HfTa$_{2}$Nb$_{2}$N$_{5}$ (I4/mmm) by DFT (PBEsol) → mean atomic volume 10.7 Å³ per atom
Al$_{2}$PAs (P3m1) by SevenNet-0 (machine-learned potential) → shear modulus (VRH average) 35.69 GPa, VRH Young's modulus 93.22 GPa, elastic tensor component C$_{11}$ 132.9 GPa, elastic tensor component C$_{12}$ 56.49 GPa, elastic tensor component C$_{13}$ 50.22 GPa, elastic tensor component C$_{33}$ 140.9 GPa
PtCu (Cmmm) by DFT (PBE) → mean density of states in a window of roughly ±0.2 eV centred on E$_{F}$ 0.443 states/eV per atom, ⟨v$_{F}$⟩ 7.382 10⁵ m/s
Cu$_{2}$PI (R$\bar{3}$m) by AM05 → mean density of states in a window of roughly ±0.2 eV centred on E$_{F}$ 0.530 states/eV per atom, ⟨v$_{F}$⟩ 6.566 10⁵ m/s
Cs$_{2}$Cd$_{2}$Cl$_{3}$Br$_{3}$ (P$\bar{6}$m2), (10$\bar{1}$0)-plane biaxial strain: +3% by DFT (PBE) → theoretical energy gap 3.03 eV
HfTiB$_{2}$ (Pmc2$_{1}$), (001)-plane biaxial strain: -1.5% by DFT (PBEsol) → cell length a 3.075 angstrom, length of lattice vector b 4.666 angstrom, c lattice constant 6.332 angstrom, mass density 9.065 g/cm^3, ⟨d$_{NN}$⟩ 2.103 angstrom, shortest center-to-vertex distance in the Hf coordination polyhedron 2.436 angstrom
Li$_{2}$PdH$_{4}$ (I4/mmm), (001)-plane biaxial strain: -3% by DFT (PBE) → total energy per atom referenced to zero strain 5.614 meV atom⁻¹, mean biaxial stress (tension positive) -3.050 GPa
SiO$_{2}$ (P6$_{4}$22), (0001)-plane biaxial strain: -1.6% by DFT (PBE) → effective mass of electrons 0.53 m₀ [experiment: SiO2 (amorphous): electron mass = 0.5 m_e (film, tunnelling effective mass, thermally grown thin oxide, Fowler-Nordheim tunnelling)]